At the r2SCAN+U+rVV10 level, ordered Cs0.5Rb0.5CoBr4 (P-1, no. 2) shows a magnetic moment of 0.00 μB per atom.
According to DFT (r2SCAN), V3Fe (Fm-3m, no. 225) has a formation energy of -0.06 eV per atom.
According to r2SCAN+rVV10, platinum(IV) sulfide (PtS2) (R-3m, no. 166) has an electron density of states mass of 1.9 m_e, an effective density of conduction states at 300 K of 6.8e+19 per cm³, a distance to the next conduction band of 1.25 eV, a hole mass of 1.2 m_e, a hole density of states mass of 5.4 m_e and an effective density of valence states at 300 K of 3.1e+20 per cm³.
At the hybrid DFT (HSE06) level, Rb2MoBr2F4 (I4/mmm, no. 139) shows a theoretical band gap of 2.60 eV.
According to r2SCAN+rVV10, C16H18Br2Sn (P21, no. 4) has a volume of 11.0 Å³ per atom.
According to DFT (r2SCAN), Pd4CuGaAs (P4/mmm, no. 123) has a colour CIELAB (L*) of 81, a colour CIELAB (a*) of -3, a colour CIELAB (b*) of 5 and a colour CIELAB (C*) of 6.
At the DFT (r2SCAN) level, Sc6ZnAl3 (P21/m) shows an elastic constant (C11) of 141 GPa, an elastic constant (C12) of 42.5 GPa, an elastic constant (C13) of 40.6 GPa, an elastic constant (C22) of 144 GPa, an elastic constant (C23) of 40.2 GPa and an elastic constant (C33) of 140 GPa.
According to DFT (r2SCAN), ScZr2Ga9 (P4/mmm, no. 123) has a volume of 17.0 Å³ per atom.
According to DFT (r2SCAN), U4RhGa12 (Im-3m, no. 229) has a mean Bader charge (U) of 1.27 e, a mean Bader charge (Rh) of -0.91 e and a mean Bader charge (Ga) of -0.35 e.
At the hybrid DFT (HSE06) level, RbNaSnF6 (Pbcn, no. 60) shows a theoretical band gap of 7.78 eV.
According to DFT (r2SCAN), Mg2Co5InB2 (P4/mbm, no. 127) has a volume of 11.5 Å³ per atom.
At the r2SCAN+rVV10 level, HgAsP (Cm) shows an elastic constant (C11) of 48.6 GPa, an elastic constant (C12) of 15.2 GPa, an elastic constant (C13) of 41.7 GPa, an elastic constant (C22) of 128 GPa, an elastic constant (C23) of 31.1 GPa and an elastic constant (C33) of 102 GPa.
At the DFT (r2SCAN) level, CaNi4Ge (Cmmm, no. 65) shows a permittivity at 633 nm (ε1) of -8.4 and a permittivity at 633 nm (ε2) of 18.
At the DFT (r2SCAN) level, Fe5AlSi4 (P4/mmm, no. 123) shows a permittivity at 633 nm (ε1) of 12 and a permittivity at 633 nm (ε2) of 16.
According to DFT (r2SCAN), MnPt5Zn6 (Cmmm, no. 65) has a plasma frequency of 4.72 eV, a rms Fermi velocity of 6.94 ×10⁵ m/s, a resistivity times mean free path of 16.4 ×10⁻¹⁶ Ω m², a lowest plasma frequency of 3.58 eV, a highest plasma frequency of 5.61 eV and a resistivity times mean free path along best axis of 12.2 ×10⁻¹⁶ Ω m².
At the hybrid DFT (HSE06) level, CsTlSO4 (Cmcm) shows a theoretical least direct gap of 4.53 eV, a theoretical band gap with spin-orbit coupling of 4.24 eV and a theoretical least direct gap with spin-orbit coupling of 4.24 eV.